## monoclinic CuPaSe4Tl2 (space group P2/m)
r²SCAN+rVV10 results
ΔH_f: -0.8 eV/atom

## tetragonal Co8Sc (space group I4/mmm)
r²SCAN results
worst-axis ρ_0λ: 17.6 ×10⁻¹⁶ Ω m²
spin polarization P of the electric current: 55 %